gas-phase reaction Ir(thd)(cod) + H2 → IrH(cod) + Hthd, cod: 1,5-cyclooctadiene, thd: 2,2,6,6-tetramethyl-3,5-heptanedionato | ωB97M-V//PBE0-D3(BJ) (remark: not checked against measurements) | heat of reaction at 298 K (ΔH, negative if exothermic): 192.5 kJ/mol | reaction Gibbs free energy at 298 K and 1 bar: 165 kJ/mol | reaction Gibbs free energy at 500 K and 1 bar: 144 kJ/mol | reaction Gibbs free energy at 700 K and 1 bar: 125 kJ/mol
sapphire (Al2O3), H at an interstitial site, net spin 0 μB at charge +1 and 1 μB at charge 0 | r²SCAN (remark: one charge is never the lowest (negative U); one vibration describes it poorly; such values missed their lab check) | HR factor, q = +1, starting at the q = 0 geometry: 25 | ħΩ (charge +1, +1/0 configuration coordinate): 160 meV | ħΩ (charge 0, +1/0 configuration coordinate): 73 meV
the reaction TaNCl* → TaCl* + N* on N-terminated ε-TaN(10-11) | harmonic transition-state theory on rev-vdW-DF2 (remark: this method missed its lab check on barriers; the saddle has no imaginary mode on a rigid slab) | log10 of the forward rate coefficient in s⁻¹ at 200 °C: -1.7 | log10 of the forward rate coefficient in s⁻¹ at 300 °C: 0.9 | log10 of the forward rate coefficient in s⁻¹ at 400 °C: 2.7 | lg(k_rev/s⁻¹) at 300 °C, site-normalised, unit coverages: 8.8
CH3C adsorbate on Mo(321) | rev-vdW-DF2 (remark: this method missed its lab check) | formation energy (reference species: CH4(g), H2(g)): 0.87 eV
Al3Zr in I4/mmm, randomly placed interstitial O atoms, D023 structure, 2.9 per 100 lattice sites | PBEsol | density: 4.16 g/cm³ | ΔV/V0 vs. the defect-free crystal with equal site count (uncertainty ≥ 0.5 percentage points): 1.6 %
clean GaN(11-20), reaction GaCl3(g) → GaCl2* + Cl* (dissociative adsorption; GaCl2 goes to the Ga atom and Cl to the N atom) at two bonded surface atoms (bare Ga and bare N), 1.14 nm² cell | HSE06-D3(BJ)//r2SCAN+rVV10 (remark: r2SCAN+rVV10 missed its lab check on barriers; a lower path may exist; its electronic state is in doubt) | surface reaction barrier from the adsorbed reactant, E_act: 3.62 eV | apparent barrier referenced to separated reactants: 0.25 eV
the gas-phase ion-pair formation e⁻ + GaMe2(tBu) → GaMe2⁻ + tBu⁺ + e⁻ | PBE0-D3(BJ)//ωB97X-D3(BJ) (remark: not checked against measurements) | 0 K thermochemical threshold energy: 8.41 eV
isolated slab with 6 metal-atom layers built from bulk non-polar Pbcn HfO2 in the (100) orientation, indexed on a 4.9 × 5.7 × 5.2 Å cell, at -3% biaxial strain, bare | r2SCAN+rVV10 (remark: not checked against measurements) | bulk stress σxx at the same strain (x along the 5.05 Å in-plane cell edge, tension positive): -6.23 GPa | in-plane σ_bulk perpendicular to the 5.05 Å cell edge at the same strain (σ > 0 in tension): -2.97 GPa | σ12 magnitude for bulk material strained to match the film (axis 1 along the 5.05 Å cell edge, axis 2 in-plane): 0.00 GPa